crystal  system  functional  remark  result
outward N diffusion at IrSi(011) (Si-terminated)  with b < a < c, 5.1 N/nm² adsorbed layer (4 per cell), its most weakly bound atom going from the lowest-energy site at depths up to 2.15 Å to the lowest-energy site on the surface, the rest of the layer staying on the surface  r²SCAN+rVV10 on rescaled rev-vdW-DF2 geometries  not checked against measurements; the layer reconstructs the surface, and other reconstructions may be lower; a whole plane shifted sideways, so it may depend on the slab's size; metastable, as a structure with another adatom moved lies lower; the saddle leads to a state with another adatom moved  overall activation energy (no ZPE) 1.56 eV
stibnite Sb2S3  Sb-site Er (Er(Sb)), at the 4c position, 5 × S at ⟨d⟩ = 2.70 Å, Δμ = 0 for every species exchanged, relative to its elemental phase  rev-vdW-DF2 with HSE06 band edges  a lower state may be missing; the guest's 4f shell is frozen; not checked against measurements  defect formation enthalpy with the Fermi energy at midgap -4.24 eV; most stable charge state with the Fermi level at midgap 0.00 e
Si0.5Ge0.5(100)-p(2×2) (clean, asymmetric-dimer model)  surface Si atom (bonded to Si and 2 Ge, and to O of the adsorbate; 0.6 Å below the adsorbate-free surface's top heavy atom) beside reacted AlMe2(OiPr) (split into C4H10AlO (on Ge and Si) and CH3 (on Si)), adsorbed at an areal density of 0.82/nm²  r²SCAN on r²SCAN+rVV10 geometries  one random arrangement of the alloy; other products may be lower  atoms-in-molecules (AIM) charge on Si in the ground state 0.61 e; Bader charge on Si in the core-hole state, including the charge of the hole -0.08 e
Rh(hfac)(CO)2 + SiH2Cl2 → RhH(SiHCl2)(hfac)(CO)2 (gas phase, oxidative addition)  hfac: hexafluoroacetylacetonate  PBE0-D3(BJ)//ωB97X-D3(BJ)  the same calculation in ωB97M-V missed its lab check on transition metals' reaction enthalpies  enthalpy change from reactants to products at 298 K -9.2 kJ mol⁻¹